Calculated properties

r2SCAN run on tetragonal ZnAu₂F₈ (P4/mcc) finished: magnitude of CQ(Au) = 315 MHz, highest pure quadrupole resonance frequency of gold = 158 MHz
r²SCAN+SOC run on orthorhombic Co₂Pt₇ (Fmmm) finished: anisotropy constant K = 0.52 MJ/m³, magnetic anisotropy ΔE = 0.21 meV per magnetic atom, magnetic anisotropy field HK = 2.3 T, hardness parameter κ = 1.42, theoretical limit of the magnetic energy product (BH)_max = 65 kJ/m³
HSE06+SOC run on orthorhombic MgPd₂PtO₆ (Cmmm) finished: intrinsic electrical conductivity in the c direction divided by the relaxation time at 300 K = 0.0084 ×10¹⁸ per Ω m s, intrinsic electrical conductivity in the c direction divided by the relaxation time at 600 K = 0.77 ×10¹⁸ per Ω m s, intrinsic electrical conductivity in the c direction divided by the relaxation time at 900 K = 5.2 ×10¹⁸ per Ω m s
r²SCAN+SOC run on rhombohedral Ti₂Co₃Zn₂ (R-3m) finished: Ti orbital magnetic moment (spin quantization axis along c) = -0.012 μ_B
r2SCAN run on hexagonal NaSnN (P6₃mc) (remark: signs depend on the cell's orientation) finished: NLO coefficient d31 = -10.6 pm/V, NLO coefficient d33 = 7.73 pm/V
r2SCAN run on monoclinic Y₂NiIr₂ (C2/c), 193Ir Mössbauer spectrum finished: iridium quadrupole splitting Δ = -5.35 mm/s, Vzz(Ir) = -32.7 ×10²¹ V/m², Ir-site field-gradient asymmetry parameter = 0.61
r²SCAN+SOC run on monoclinic CrCoSi₂ (P2₁) finished: anisotropy constant K = 0.14 MJ/m³, magnetic anisotropy ΔE = 0.040 meV per magnetic atom
r²SCAN with HSE06 band edges run on HfO2 (Pca21), Ca on Hf's site, in the growth that favours it most (remark: further charges may be stable) finished: formation energy for EF in the middle of the band gap = -0.38 eV
r2SCAN run on BeGeAsP (I212121) finished: rms atomic displacement of beryllium per Cartesian direction at 298 K = 0.088 angstrom, rms atomic displacement of germanium per Cartesian direction at 298 K = 0.075 angstrom, rms atomic displacement of arsenic per Cartesian direction at 298 K = 0.074 angstrom, rms atomic displacement of phosphorus per Cartesian direction at 298 K = 0.075 angstrom
r²SCAN with HSE06 band edges run on monoclinic AuAsO₄ (C2/c), W substituting for As (W_As), chemical potential limit: equilibrium with host decomposition phases finished: E_form at the VBM (q = +1) = -0.23 eV, E_form at the VBM (q = 0) = 2.13 eV, E_form at the VBM (q = -1) = 5.32 eV
r²SCAN+rVV10 shifted to the HSE06 gap run on LaInTe2 (Amm2) finished: energy at which direct absorption first reaches 10 per micrometre = 1.23 eV
HSE06 run on Cs2HgNp3S8 (R3m) finished: computed energy gap = 0.8 eV
r2SCAN run on orthorhombic Pd₂PtAg (Cmmm) finished: Pd-site field-gradient asymmetry parameter = 0.13, Vzz(Pt) = -4.17 ×10²¹ V/m², Pt-site field-gradient asymmetry parameter = 0.68
r2SCAN run on tetragonal mercuric oxide finished: Vzz(Hg) = 6.10 ×10²¹ V/m², Hg-site field-gradient asymmetry parameter = 0.00, magnitude of CQ(Hg) = 57.1 MHz, highest pure quadrupole resonance frequency of mercury = 28.5 MHz
r²SCAN+SOC run on TiVMoMn (P4mm) finished: anisotropy constant K = 0.40 MJ/m³, magnetic anisotropy ΔE = 0.073 meV per magnetic atom
r²SCAN+rVV10 and r²SCAN run on monoclinic Sn₃WO₆ (C2/c) finished: polaronic electron mass = 2.8 m0